First-principles data

ThGeSe (I4/mmm) by r²SCAN -> free-carrier plasma energy without interband screening 3.44 eV, minimum Drude plasma frequency over polarization directions 0.99 eV, lowest plasmon energy ħω_pl 17.19 eV, solar-weighted absorptance of an optically thick sample 54 %, daylight transmittance of a 10 nm film 42 %, width of the hyperbolic frequency range 0.88 eV
Ba2AlSi (Amm2) by r²SCAN -> free-carrier plasma energy without interband screening 1.66 eV, minimum Drude plasma frequency over polarization directions 0.74 eV, lowest plasmon energy ħω_pl 9.87 eV, solar-weighted absorptance of an optically thick sample 58 %, daylight transmittance of a 10 nm film 35 %, width of the hyperbolic frequency range 0.00 eV
Sc4NbN5 (Immm) by r²SCAN -> free-carrier plasma energy without interband screening 4.21 eV, minimum Drude plasma frequency over polarization directions 1.39 eV, lowest plasmon energy ħω_pl 13.89 eV, localised surface plasmon Q factor (−ε1/ε2) for 633 nm light 0.54, solar-weighted absorptance of an optically thick sample 52 %, daylight transmittance of a 10 nm film 71 %
Ni2IrPdSi2 (P4mm) by r²SCAN -> free-carrier plasma energy without interband screening 3.67 eV, minimum Drude plasma frequency over polarization directions 3.30 eV, solar-weighted absorptance of an optically thick sample 49 %, daylight transmittance of a 10 nm film 25 %, mean imaginary part of the interband dielectric function from 800 to 2500 nm 19
Nb4Pd (C2/m) by r²SCAN -> free-carrier plasma energy without interband screening 4.78 eV, minimum Drude plasma frequency over polarization directions 4.45 eV, lowest plasmon energy ħω_pl 12.47 eV, localised surface plasmon Q factor (−ε1/ε2) for 633 nm light 0.42, solar-weighted absorptance of an optically thick sample 30 %, daylight transmittance of a 10 nm film 15 %
Yb3InC (Pm-3m) by r²SCAN -> free-carrier plasma energy without interband screening 2.67 eV, lowest plasmon energy ħω_pl 13.59 eV, solar-weighted absorptance of an optically thick sample 54 %, daylight transmittance of a 10 nm film 42 %, mean imaginary part of the interband dielectric function from 800 to 2500 nm 23
Fe3InGe2 (P6/mmm) by r²SCAN -> free-carrier plasma energy without interband screening 2.31 eV, minimum Drude plasma frequency over polarization directions 2.17 eV, lowest plasmon energy ħω_pl 15.98 eV, solar-weighted absorptance of an optically thick sample 46 %, daylight transmittance of a 10 nm film 20 %, width of the hyperbolic frequency range 0.00 eV
Sc3Ru2Zn (P-3m1) by r²SCAN -> free-carrier plasma energy without interband screening 3.52 eV, minimum Drude plasma frequency over polarization directions 3.06 eV, lowest plasmon energy ħω_pl 13.18 eV, solar-weighted absorptance of an optically thick sample 42 %, daylight transmittance of a 10 nm film 30 %, width of the hyperbolic frequency range 0.00 eV
Sr2Pd3Sb2As (Immm) by r²SCAN -> free-carrier plasma energy without interband screening 3.52 eV, minimum Drude plasma frequency over polarization directions 3.17 eV, lowest plasmon energy ħω_pl 12.84 eV, solar-weighted absorptance of an optically thick sample 54 %, daylight transmittance of a 10 nm film 40 %, width of the hyperbolic frequency range 0.00 eV
CuAu4Zn3 (I4/mmm) by r²SCAN -> free-carrier plasma energy without interband screening 9.18 eV, minimum Drude plasma frequency over polarization directions 9.13 eV, localised surface plasmon Q factor (−ε1/ε2) for 633 nm light 3.5, solar-weighted absorptance of an optically thick sample 17 %, daylight transmittance of a 10 nm film 46 %, width of the hyperbolic frequency range 0.00 eV
HfZr5Ga3 (P63/mcm) by r²SCAN -> free-carrier plasma energy without interband screening 3.89 eV, minimum Drude plasma frequency over polarization directions 3.08 eV, lowest plasmon energy ħω_pl 16.51 eV, solar-weighted absorptance of an optically thick sample 46 %, daylight transmittance of a 10 nm film 22 %, width of the hyperbolic frequency range 0.00 eV
Pd3AuSn6 (R-3m) by r²SCAN -> free-carrier plasma energy without interband screening 5.77 eV, minimum Drude plasma frequency over polarization directions 4.53 eV, lowest plasmon energy ħω_pl 13.29 eV, localised surface plasmon Q factor (−ε1/ε2) for 633 nm light 0.34, solar-weighted absorptance of an optically thick sample 30 %, daylight transmittance of a 10 nm film 16 %
Ti2CSe (P63/mmc) by r²SCAN -> free-carrier plasma energy without interband screening 2.70 eV, minimum Drude plasma frequency over polarization directions 2.47 eV, lowest plasmon energy ħω_pl 9.08 eV, solar-weighted absorptance of an optically thick sample 49 %, daylight transmittance of a 10 nm film 37 %, width of the hyperbolic frequency range 0.00 eV
Hf3PdN (Cmcm) by r²SCAN -> free-carrier plasma energy without interband screening 3.32 eV, minimum Drude plasma frequency over polarization directions 2.85 eV, lowest plasmon energy ħω_pl 15.62 eV, localised surface plasmon Q factor (−ε1/ε2) for 633 nm light 0.01, solar-weighted absorptance of an optically thick sample 46 %, daylight transmittance of a 10 nm film 26 %
MoFeSb (F-43m) by r²SCAN -> free-carrier plasma energy without interband screening 2.55 eV, lowest plasmon energy ħω_pl 19.95 eV, solar-weighted absorptance of an optically thick sample 47 %, daylight transmittance of a 10 nm film 19 %, mean imaginary part of the interband dielectric function from 800 to 2500 nm 15
Y2Rh3Cu (R-3m) by r²SCAN -> free-carrier plasma energy without interband screening 4.04 eV, lowest plasmon energy ħω_pl 9.98 eV, localised surface plasmon Q factor (−ε1/ε2) for 633 nm light 0.10, solar-weighted absorptance of an optically thick sample 37 %, daylight transmittance of a 10 nm film 19 %, width of the hyperbolic frequency range 0.00 eV
FeNiPt2 (P4/mmm) by r²SCAN -> free-carrier plasma energy without interband screening 6.22 eV, lowest plasmon energy ħω_pl 23.56 eV, localised surface plasmon Q factor (−ε1/ε2) for 633 nm light 0.12, solar-weighted absorptance of an optically thick sample 34 %, daylight transmittance of a 10 nm film 13 %, width of the hyperbolic frequency range 0.00 eV
Mg6InBi (P4/mmm) by r²SCAN -> free-carrier plasma energy without interband screening 6.70 eV, minimum Drude plasma frequency over polarization directions 6.43 eV, lowest plasmon energy ħω_pl 11.80 eV, localised surface plasmon Q factor (−ε1/ε2) for 633 nm light 0.56, solar-weighted absorptance of an optically thick sample 25 %, daylight transmittance of a 10 nm film 14 %
Sc3Ru (Immm) by r²SCAN -> free-carrier plasma energy without interband screening 3.56 eV, minimum Drude plasma frequency over polarization directions 2.87 eV, lowest plasmon energy ħω_pl 8.44 eV, solar-weighted absorptance of an optically thick sample 47 %, daylight transmittance of a 10 nm film 25 %, width of the hyperbolic frequency range 0.00 eV
Sc6Ni5 (Immm) by r²SCAN -> free-carrier plasma energy without interband screening 3.45 eV, minimum Drude plasma frequency over polarization directions 2.45 eV, lowest plasmon energy ħω_pl 13.24 eV, localised surface plasmon Q factor (−ε1/ε2) for 633 nm light 0.09, solar-weighted absorptance of an optically thick sample 42 %, daylight transmittance of a 10 nm film 43 %
Mg8Ni2Pt (C2/m) by r²SCAN -> free-carrier plasma energy without interband screening 5.65 eV, minimum Drude plasma frequency over polarization directions 4.96 eV, lowest plasmon energy ħω_pl 12.01 eV, localised surface plasmon Q factor (−ε1/ε2) for 633 nm light 0.48, solar-weighted absorptance of an optically thick sample 27 %, daylight transmittance of a 10 nm film 21 %
Hf2ZrSi2 (P4/mbm) by r²SCAN -> free-carrier plasma energy without interband screening 3.73 eV, minimum Drude plasma frequency over polarization directions 3.52 eV, lowest plasmon energy ħω_pl 18.23 eV, solar-weighted absorptance of an optically thick sample 47 %, daylight transmittance of a 10 nm film 26 %, width of the hyperbolic frequency range 0.00 eV
Sr3Co4Sn4 (I-43m) by r²SCAN -> free-carrier plasma energy without interband screening 1.77 eV, lowest plasmon energy ħω_pl 12.69 eV, localised surface plasmon Q factor (−ε1/ε2) for 633 nm light 0.13, solar-weighted absorptance of an optically thick sample 47 %, daylight transmittance of a 10 nm film 30 %, mean imaginary part of the interband dielectric function from 800 to 2500 nm 33
BaAu2Ga6 (P4/mmm) by r²SCAN -> free-carrier plasma energy without interband screening 5.98 eV, minimum Drude plasma frequency over polarization directions 3.82 eV, lowest plasmon energy ħω_pl 11.92 eV, localised surface plasmon Q factor (−ε1/ε2) for 633 nm light 0.47, solar-weighted absorptance of an optically thick sample 24 %, daylight transmittance of a 10 nm film 17 %